DFT results

trigonal InYAl4 (space group P-3m1, no. 164) was studied in DFT-r2SCAN, where its atomic volume equals 19.8 Å³/atom.
Within DFT-PBEsol, tetragonal Pb2CdSnTe4 (space group P4mm, no. 99) ((110)-plane biaxial strain: -2.4%) is found to have a calculated Eg of 0.00 eV.
Within DFT-PBEsol, monoclinic MgPb3Sn2Se6 (space group C2/m, no. 12) (4 GPa) is found to have an atomic volume of 24.8 Å³/atom.
trigonal Pt2Zn2Sn (space group P-3m1, no. 164) was studied in DFT-r2SCAN, where its formation enthalpy equals -0.42 eV/atom.
Within SevenNet-0 (machine-learned potential), triclinic CdGaAlSSe3 (space group P1, no. 1) ((001)-plane biaxial strain: +1%) is found to have an atomic volume of 26.3 Å³/atom.
Pb2SiGe3 (space group Cm) was studied in DFT (LDA), where its density of states N(E) averaged over approximately EF ± 0.2 eV equals 0.062 states/eV per atom.
monoclinic BAl3N2As2 (space group Cm, no. 8) was studied in DFT-r2SCAN, where its lowest zone-center optical phonon frequency (negative if imaginary) equals 105.9 cm⁻¹.
Within PET-MAD-S 1.6 (machine-learned potential), tetragonal B3N2P (space group I-4m2, no. 119) (3 GPa) (remark: without LO-TO splitting) is found to have a highest-frequency Γ mode without LO–TO splitting of 1062 cm⁻¹.